Computed values

Crystal, Space group, Theory, Remark, Result
monoclinic Fe₃CoPt₂Ni₆, "Pm, #6", r2SCAN meta-GGA, -, mean distance from Pt to its 12 nearest neighbours 2.573 Å; mean distance from Co to its 12 nearest neighbours 2.524 Å
NiPt3TiSi3, Cmm2, r2SCAN meta-GGA, -, mean distance from Pt to its 12 nearest neighbours 2.727 Å
V3RhPt4, Amm2, r2SCAN meta-GGA, -, mean distance from Pt to its 12 nearest neighbours 2.720 Å
MgScPd5Pt, I212121, r2SCAN meta-GGA, -, mean distance from Pt to its 12 nearest neighbours 2.793 Å
orthorhombic Pd₇PtSn, "Fmm2, #42", r2SCAN meta-GGA, -, mean distance from Pt to its 12 nearest neighbours 2.797 Å
monoclinic WNi₂Pt₄Cu₅, "Cm, #8", r2SCAN meta-GGA, -, mean distance from Pt to its 12 nearest neighbours 2.655 Å; mean distance from Ni to its 12 nearest neighbours 2.628 Å
orthorhombic Co₁₀NiPtAl₄, "Imm2, #44", DFT (PBEsol), -, mean distance from Pt to its 12 nearest neighbours 2.561 Å
monoclinic Sc₂PdPt₃Zn₃, "Cm, #8", r2SCAN meta-GGA, -, mean distance from Pt to its 12 nearest neighbours 2.814 Å; mean distance from Pd to its 12 nearest neighbours 2.805 Å
orthorhombic Ti₄Cu₂Al₃Pt, "Amm2, #38", DFT (PBEsol), -, mean distance from Pt to its 12 nearest neighbours 2.795 Å
orthorhombic CoPt₃Cu₅, "Fmm2, #42", r2SCAN meta-GGA, -, mean distance from Pt to its 12 nearest neighbours 2.653 Å
Fe3Co2PtNi6, Pm, r2SCAN meta-GGA, -, mean distance from Pt to its 12 nearest neighbours 2.569 Å; mean distance from Co to its 12 nearest neighbours 2.507 Å
Co2Fe2PdPtNi2, P2/m, DFT (PBEsol), -, mean distance from Pt to its 12 nearest neighbours 2.566 Å
monoclinic WNi₃Pt₃Cu₅, "Cm, #8", r2SCAN meta-GGA, -, mean distance from Pt to its 12 nearest neighbours 2.636 Å; mean distance from Ni to its 12 nearest neighbours 2.599 Å
monoclinic PdFe₄Pt₂, "Cm, #8", DFT (PBEsol), -, mean distance from Pt to its 12 nearest neighbours 2.657 Å; mean distance from Fe to its 12 nearest neighbours 2.638 Å
monoclinic Co₆Pt₂Ni, "C2/m, #12", DFT (PBEsol), -, mean distance from Pt to its 12 nearest neighbours 2.570 Å
CrRuPt4, Amm2, r2SCAN meta-GGA, doubtful, mean distance from Pt to its 12 nearest neighbours 2.764 Å
monoclinic Ni₃CoPt₂, "Pm, #6", r2SCAN meta-GGA, -, mean distance from Pt to its 12 nearest neighbours 2.622 Å; mean distance from Co to its 12 nearest neighbours 2.589 Å